DFT results

| Formula | Symmetry | System | Theory | Ionization potential (IP) [eV] | lab value |
|---|---|---|---|---|---|
| Zr2Ni2GaBi | I-42d | (112) surface, ending in Zr over Zr and 2 Ni, from the bulk band edges | r2SCAN | 3.53 | - |
| (01-12)-oriented BaCa6O(PO4)4 surface | No. 166 | outermost layer BaO, subsurface 2 O, from the bulk band edges | r2SCAN | 4.70 | - |
| Cs3AlGe2O7 | C2/c | (110) surface, ending in half a plane of Cs4O2 over Ge, from the bulk band edges | r2SCAN | 4.47 | - |
| (0001)-oriented MgHfO3 surface | No. 148 | outermost layer Mg, subsurface 3 O, from the bulk band edges | r2SCAN | 6.02 | - |
| (100)-oriented GaSb-I surface | - | outermost layer a half layer of Ga, subsurface Sb, from the bulk band edges | HSE06 | 4.54 | GaSb (F-43m): ionisation energy 4.76 eV |
| (110)-oriented Ag2InBSe4 surface | No. 82 | outermost layer AgBSe2, subsurface Se, from the bulk band edges | HSE06 | 6.09 | - |
| (110)-oriented InGa7As8 surface | No. 216 | outermost layer Ga4As4, subsurface InGa3As4, from the bulk band edges | r2SCAN | 5.12 | - |
| (102)-oriented Y3BiO7 surface | No. 2 | outermost layer 3 O, subsurface 3 O and O, from the bulk band edges | HSE06 | 7.44 | - |